DFT results

According to r²SCAN+rVV10 with HSE06 band edges, AlAs (100) covered by In$_2$S$_3$ (001) has a valence band step from the substrate to the film of -0.20 eV and a conduction band step from the substrate to the film of -0.25 eV. According to r²SCAN+rVV10 with HSE06 band edges, CaMg$_2$Sb$_2$ (10-11) covered by AlSb (110) has a valence band step from the substrate to the film of -0.15 eV and a conduction band step from the substrate to the film of 0.23 eV.